| crystal | system | functional | remark | result |
|---|---|---|---|---|
| otherwise H-covered Si(110) | band of the Si-H stretch of SiH bonded to three Si (2 modes per cell) at the reacting site after the step SiHCl3(g) → SiHCl2* + Cl* (at two bonded surface atoms (bare Ge and bare Ge)), 1.3 nm² cell | r2SCAN+rVV10 | the product may have lower forms | d_avg of the bonds involved in the stretching mode 1.488 Å; bond-parallel Cartesian force constant k∥ between the two bonded atoms 16.4 eV/Å² |
| hydroxylated monoclinic HfO2(-111), with 2.3 terminal OH and 2.3 bridging OH per nm² | band of the C-H stretch of CH2 bonded to Al and C (the higher in wavenumber of 2 such; one mode per cell) at the reacting site after the step O-H* + AlEt3 → O-AlEt2* + C2H6, 1.3 nm² cell | DFT-PBEsol | the product may have lower forms | d_avg of the bonds involved in the stretching mode 1.110 Å |
| OH-terminated α-cristobalite SiO2(101) with 4.9 single Si-OH groups per nm² | band of the O-C stretch of CH3 bonded to O (mixed with the Hf-O stretch of O bonded to C and Hf; the higher in wavenumber of 2 such; one mode per cell) at the reacting site after the step O-Hf(OMe)3* + H2O → O-Hf(OH)(OMe)2* + MeOH (earlier: Hf(OMe)4 monomer binds at O-H and loses OMe as MeOH), 1.6 nm² cell | DFT-PBEsol | the product may have lower forms | d_avg of the bonds involved in the stretching mode 1.395 Å |
| clean Ru(0001) surface | band of the Si-H stretch of SiH bonded to three Ru (one mode per cell) at the reacting site after the step SiH3(NiPr2) → SiH3* + NiPr2*, 1.0 nm² cell | r2SCAN+rVV10 | the product may have lower forms | d_avg of the bonds involved in the stretching mode 1.487 Å; bond-parallel Cartesian force constant k∥ between the two bonded atoms 16.4 eV/Å² |
| amorphous InGaZnO4 with 6.9 OH per nm² | band of the Si-O stretch of OH bonded to Si (mixed with the bend of OH bonded to Ga and In; bend of OH bonded to two Zn; one mode per cell) at the reacting site after the step O-SiH3* + H2O → O-SiH2(OH)* + H2 (earlier: SiH3(NiPr2) binds at O-H and loses NiPr2 as HNiPr2), 1.2 nm² cell | rev-vdW-DF2 | one small patch, and a learned potential made the glass; the product may have lower forms | d_avg of the bonds involved in the stretching mode 1.644 Å |
| α-Al2O3(0001) (hydroxylated, bridging OH: 15.3 nm⁻²) | band of the antisymmetric Al-C stretch of CH3 bonded to Al (mixed with the rock of CH3 bonded to Al; the higher in wavenumber of 2 such; 2 modes per cell) at the reacting site after the step O-SiMe3* + Al2Me6 → O-Al2Me5* + SiMe4 (earlier: SiMe3(NMe2) binds at O-H and loses NMe2 as HNMe2), 1.4 nm² cell | r2SCAN+rVV10 | the product may have lower forms | d_avg of the bonds involved in the stretching mode 1.969 Å; bond-parallel Cartesian force constant k∥ between the two bonded atoms 11.5 eV/Å²; proportion of the band due to the named motion 33 % |
| β-phase Si3N4 (0001) surface with areal densities of 6.0 NH2/nm² and 6.0 NH/nm² | band of the less bonded N-H stretch of hydrogen-bonded NH2 bonded to Hf and Si (one mode per cell) at the reacting site after the step N-HfCl3* + NH3 → N-HfCl2(NH2)* + HCl (earlier: HfCl4 binds at N-H and loses Cl as HCl), 1.5 nm² cell | r2SCAN+rVV10 | the product may have lower forms | d_avg of the bonds involved in the stretching mode 1.014 Å; bond-parallel Cartesian force constant k∥ between the two bonded atoms 40.3 eV/Å²; H-bond length d(H···N) 2.26 Å |